Computed values

crystal & space group & system & method & remark & optical ionization energy (vertical) for hole detrapping from charge -1 [eV] \\
\hline
monoclinic HfO2 & P21/c & Lu on Hf's site next to Lu on Hf's site, net spin 1 μB at charge -1 and 0 μB at charge -2, in a metastable form at charge -2 & HSE & one charge is never the lowest (negative U); the pair isn't bound at some charges; the host also self-traps holes; such energies were too low in their lab check & 2.20 \\